CdZn4O5 [I-4m2], Cr on Zn's site, site 4e at 0 0 0.39, in the growth that favours it most
functional: r2SCAN with HSE06 band edges
remark: further charges may be stable
defect formation energy at mid-gap: -0.47 eV